LDA on r²SCAN+rVV10 geometries predicts that wurtzite ZnO with Y replacing Zn at the 180° domain wall on (213̄0) (an IDB* with a kink every 2½ cells, whose step moves those kinks, charge +1, one defect per 89 Å² of wall) (remark: not checked against measurements; uncorrected for its images' field, which can attract the wall) has a domain-wall step barrier through the defect, easier direction of 0.242 eV, a domain-wall step barrier through the defect, harder direction of 0.244 eV, a maximum cumulative energy rise as the domain wall passes the defect, easier direction of 0.674 eV and a highest overall energy barrier for domain-wall motion past the defect in the harder direction of 0.674 eV.
harmonic transition-state theory on RPBE//rev-vdW-DF2 predicts that the reaction MoHCp(CO)3* → MoCp(CO)3* + H* on Mo(110) precovered with 9.1 CO per nm² (1.75 nm² cell) (remark: may be too fast, as any rise to the separated fragments isn't counted) has a log10(kf/s⁻¹) at 200 °C of 12.6, a log10(kf/s⁻¹) at 300 °C of 12.7 and a log10(kf/s⁻¹) at 400 °C of 12.8.
HSE06 predicts that an arsenic atom occupying a selenium lattice site (AsSe) in cubic ordered Mg₀.₁₂₅Zn₀.₈₇₅Se (F4̄3m) (an ordered alloy, on the 16e site with 4 Zn neighbours at a mean 2.47 Å) has a nearest-neighbour As–Zn distance, charge state +1 of 2.40 Å, an As dopant offset from the lattice site at q = +1 of 0.75 Å, a nearest-neighbour As–Zn distance, charge state 0 of 2.41 Å and an As dopant offset from the lattice site at q = 0 of 0.08 Å.
HSE06 predicts that interstitial Ru in wurtzite GaN (P63mc) (charge +1, spin 1/2, about Cs symmetry, nucleus: Ga with 4 N at 1.90 to 1.94 Å, 4.2 Å from the atom with the most spin) (remark: this charge is never the stable one) has a ⁶⁹Ga quadrupole coupling constant of 1.53 MHz, a quadrupole asymmetry parameter of 0.84, a Voronoi spin population of the atom of 0.024 electrons, a s-orbital spin population in the atom's PAW sphere of 0.011 electrons, a spin-up minus spin-down p occupation in the atom's PAW sphere of 0.016 electrons and a d contribution to the site's PAW-sphere spin magnetisation of 0.001 electrons.